With r²SCAN molecular dynamics, we obtain for one impact of a neutral 25 eV Kr atom on Si(100)-(2×1) surface with all dimers doubly occupied by H (one per dimer atom) (impinging normally, impact parameters 1.92 Å (Si, 1.2 Å below the top) and 0.14 Å (Si, 2.5 Å below the top), slab 0 K, at the peak-force instant for the projectile) (remark: the slab is thin for this impact; one trajectory, not a mean) a depth z of the projectile (z = 0 at the topmost host atom, z > 0 below) of 0.89 angstrom.

Calculations on one impact of a neutral 25 eV Ar atom on adsorbate-free monoclinic ZrO2(-111) (along the normal, aimed 0.1 Å from the highest Zr atom, closest distance of the line 1.71 Å to O at the top and 0.10 Å to Zr 0.9 Å below the top, with the slab at 0 K, depths taken from the host's highest atom, positive beneath, negative above) with r²SCAN molecular dynamics (remark: one trajectory, not a mean) yield a depth z of the projectile 1.2 fs into the simulation of -3.52 angstrom, a depth z of the projectile 7.1 fs into the simulation of -2.87 angstrom, a depth z of the projectile 13 fs into the simulation of -2.22 angstrom, a depth z of the projectile 18.9 fs into the simulation of -1.57 angstrom, a depth z of the projectile 24.9 fs into the simulation of -0.96 angstrom and a depth z of the projectile 30.2 fs into the simulation of -0.62 angstrom.

With r²SCAN molecular dynamics, we obtain for one impact of a neutral 35 eV Ar atom on rearranged form of amorphous Si3N4 with F and NH (incident along the normal, aimed at a point 0.1 Å from the highest Si atom, on a line that passes 0.69 Å from F 0.6 Å above the top and 0.10 Å from Si 0.8 Å below the top, slab at 0 K, depths below the host's highest atom, negative above it) (remark: one trajectory, not a mean; a learned potential made the glass) a depth z of the projectile 33.1 fs into the simulation of -0.70 angstrom, a depth z of the projectile 48.8 fs into the simulation of -0.27 angstrom, a depth z of the projectile 84.1 fs into the simulation of -0.64 angstrom, a depth z of the projectile 99.6 fs into the simulation of -0.98 angstrom, a depth z of the projectile 115.3 fs into the simulation of -1.36 angstrom and a depth z of the projectile 145.9 fs into the simulation of -2.11 angstrom.

With r²SCAN molecular dynamics, we obtain for one impact of a neutral 35 eV Ar atom on unterminated amorphous InGaZnO4 (0° incidence, aimed 0.1 Å from the midpoint of the widest opening between the uppermost atoms, line of flight 1.13 Å from an O atom lying 1.8 Å beneath the top and 1.83 Å from a Zn atom lying 2.4 Å beneath the top, T_slab = 0 K, depths below the topmost host atom (negative above)) (remark: one trajectory, not a mean; a learned potential made the glass) a depth z of the projectile 35.4 fs into the simulation of 2.34 angstrom, a depth z of the projectile 42.7 fs into the simulation of 2.73 angstrom, a depth z of the projectile 65.2 fs into the simulation of 3.50 angstrom, a depth z of the projectile 83.4 fs into the simulation of 3.69 angstrom, a depth z of the projectile 181.5 fs into the simulation of 3.31 angstrom and a depth z of the projectile 261.7 fs into the simulation of 1.46 angstrom.

With r²SCAN molecular dynamics, we obtain for one impact of a neutral 25 eV Ar atom on α-quartz SiO2(0001), 9.7 geminal silanols/nm², after OH → Cl exchange of 9.7 per nm² (target at 0 K, bombarded at normal incidence, line of incidence 1.93 Å from Cl (0.7 Å above the surface) and 0.54 Å from O (1.4 Å deep), depth zero at the highest host atom, negative on the vacuum side) (remark: one trajectory, not a mean) a depth z of the projectile 1.2 fs into the simulation of -3.84 angstrom, a depth z of the projectile 7.1 fs into the simulation of -3.19 angstrom, a depth z of the projectile 13 fs into the simulation of -2.55 angstrom, a depth z of the projectile 19 fs into the simulation of -1.90 angstrom, a depth z of the projectile 25.1 fs into the simulation of -1.28 angstrom and a depth z of the projectile 31.4 fs into the simulation of -0.66 angstrom.

Calculations on one impact of a neutral 25 eV Ar atom on bare α-Al2O3(0001) (incident along the normal, aimed at a point 0.1 Å from the highest Al atom, on a line that passes 0.10 Å from Al at the top and 1.61 Å from O 0.1 Å below the top, slab at 0 K, depths below the host's highest atom, negative above it) with r²SCAN molecular dynamics (remark: one trajectory, not a mean) yield a depth z of the projectile 1.2 fs into the simulation of -3.87 angstrom, a depth z of the projectile 7.1 fs into the simulation of -3.22 angstrom, a depth z of the projectile 13 fs into the simulation of -2.57 angstrom, a depth z of the projectile 18.9 fs into the simulation of -1.93 angstrom, a depth z of the projectile 26.3 fs into the simulation of -1.29 angstrom and a depth z of the projectile 65.4 fs into the simulation of -1.59 angstrom.

With r²SCAN molecular dynamics, we obtain for one impact of a neutral 50 eV Ar atom on pristine tungsten (110) surface (impact at θ_i = 30°, aimed 0.55 Å off the topmost W and 0.63 Å off W lying 2.1 Å below the top, slab held at 0 K, depths counted downward from the highest host atom, negative above it) (remark: one trajectory, not a mean) a depth z of the projectile 0.8 fs into the simulation of -4.16 angstrom, a depth z of the projectile 5 fs into the simulation of -3.59 angstrom, a depth z of the projectile 9.2 fs into the simulation of -3.03 angstrom, a depth z of the projectile 13.4 fs into the simulation of -2.47 angstrom, a depth z of the projectile 17.6 fs into the simulation of -1.91 angstrom and a depth z of the projectile 22.2 fs into the simulation of -1.37 angstrom.

Calculations on one impact of a neutral 35 eV Ar atom on Mo(110), with half a layer of O in threefold hollows (2×1) (incident along the normal, aimed at a point 0.1 Å from the highest atom, which is O, on a line that passes 0.10 Å from O 1.1 Å above the top and 1.65 Å from Mo at the top, slab at 0 K, depths below the host's highest atom, negative above it) with r²SCAN molecular dynamics (remark: one trajectory, not a mean) yield a depth z of the projectile 1 fs into the simulation of -4.44 angstrom, a depth z of the projectile 6 fs into the simulation of -3.79 angstrom, a depth z of the projectile 11 fs into the simulation of -3.14 angstrom, a depth z of the projectile 16.1 fs into the simulation of -2.53 angstrom, a depth z of the projectile 23.1 fs into the simulation of -1.90 angstrom and a depth z of the projectile 52.8 fs into the simulation of -1.42 angstrom.

With r²SCAN molecular dynamics, we obtain for one impact of a neutral 50 eV Ne atom on fluorinated monoclinic HfO2(-111) with 18.3 × 10¹⁴ F atoms/cm² (target at 0 K, bombarded at normal incidence, line of incidence 1.14 Å from F (1.0 Å above the surface) and 1.30 Å from Hf (0.5 Å deep), depth zero at the highest host atom, negative on the vacuum side) (remark: one trajectory, not a mean) a depth z of the projectile 435 fs into the simulation of 1.06 angstrom.